DFT-HSE06 run on LiSr₂AgO₄ in P4/mmm finished: formation energy per atom = -1.78 eV atom⁻¹
WC run on HfZrAg2Cu2Al2 in P-4m2 finished: formation energy per atom = -0.24 eV atom⁻¹